Calculated properties

gaseous WF(NH2) (name: amidofluorotungsten) was studied in ωB97X-D3(BJ) (remark: a ground state's spin is unsure), where its zero point energy (ZPE) equals 0.707 eV, its lowest harmonic vibrational frequency equals 133 1/cm and its highest ν_harm equals 3684 1/cm. Within HSE06 on r²SCAN+rVV10 geometries, Lu,Nb-codoped polar orthorhombic Hf0.5Zr0.5O2 (Pca2₁) with 12.5% Lu and 12.5% Nb on the cation sites (mechanically free, single SQS configuration Hf12Zr12Lu4Nb4O64, uniform polarization flip, spacer layers turn polar and polar layers turn into spacers) (remark: another path to the same state is lower) is found to have a theoretical energy gap (at the transition state) of 5.04 eV.